* kesterite Cu2ZnSnSe4, substitutional vanadium impurity at the Sn site, 1 in 4: DFT-PBEsol total spin moment m_s of the cell 0.955 Bohr magnetons, largest local spin magnetic moment μ_spin 1.262 Bohr magnetons
* ordered Hf0.5Ti0.5N (space group No. 123), neutral Hf-on-Ti antisite (Hf(Ti)), under +2% of biaxial strain in the (001) plane, 32-atom cell: DFT-PBE DOS within ~0.4 eV of E_F 0.386 states/eV per atom
* vacancy-ordered double perovskite Cs2HfCl6(111), 11.9 Å film: HSE06@PBE CBM depth below vacuum 2.0 eV
* yttrium aluminum oxide YAlO3 (space group No. 167), (11-20) facet, 10.5 Å film: DFT (LDA) CBM depth below vacuum 2.9 eV
* ordered Mg0.75Zn0.25S (space group No. 65): DFT-PBEsol a-axis length 7.263 angstrom, b 10.30 angstrom, unit-cell edge length c 3.634 angstrom, D_calc 3.257 g/cc, average nearest-neighbor distance ⟨d_NN⟩ 2.555 angstrom, mean nearest-neighbour (NN) distance of sulfur for a coordination number of 6 2.571 angstrom
* wurtzite ZnSe(10-10) (space group No. 186), 3.4 Å film: PBE+D3(BJ) VBM depth below vacuum 5.6 eV [measured: ZnSe (phase not stated): ionisation energy 6.82 eV (photothreshold)]
* BiSb3SeTe5 (space group No. 8), neutral Te-on-Sb antisite (Te(Sb)) (site 2 of 3), 30-atom cell, from the pure elements: SevenNet-0+D3(BJ) (machine-learned potential) ΔE_f 0.5 eV
* Cu-Al compound Cu3Al (space group No. 11), neutral missing Cu atom (v(Cu)) (next to 1 Al and 11 Cu), 32-atom cell: revPBE DOS within ~0.4 eV of E_F 0.280 states/eV per atom
* tungsten telluride WTe2, two-dimensional crystal, under +1% of biaxial strain in its plane: DFT-PBEsol VBM depth below vacuum 4.8 eV
* indium sulfide InS (space group No. 194), two-dimensional crystal, 3 layers: PBE+D3(BJ) average nearest-neighbor distance ⟨d_NN⟩ 2.536 angstrom, z_max − z_min of the atomic positions 21.37 angstrom, average interlayer distance d 8.091 angstrom
* titanium phosphide Ti2P (space group No. 157), substitutional Sb impurity at the P site (Sb(P)) (site 2 of 2), 1 in 9: DFT-PBEsol substitution energy 2.1 eV
* magnesium oxide MgO (space group No. 225), (110) facet, 11.9 Å film: DFT-r2SCAN VBM depth below vacuum 4.8 eV [measured: MgO (Fm-3m): ionisation energy 6.7 eV (MIES)]
* MgCdZn2O4 (space group P3m1), (11-20) surface, 8.3 Å film: DFT (LDA) CBM depth below vacuum 4.5 eV
* Cr2NCl(11-20) (space group No. 156), 6.3 Å film: DFT-PBEsol (remark: doubtful) DOS within ~0.2 eV of E_F 0.775 states/eV per atom
* GeSi3C3Sn (space group No. 8), neutral missing Ge atom (v(Ge)), 32-atom cell: DFT (LDA) DOS within ~0.4 eV of E_F 0.108 states/eV per atom
* Hf2CN (space group No. 166), substitutional Ti impurity at the Hf site (Ti(Hf)), 12.5% Ti: DFT-PBEsol a-axis length 3.200 angstrom, unit-cell edge length c 15.69 angstrom, mean distance between the dopant and its 6 nearest neighbours 2.239 angstrom, volume change per atom -2.000 %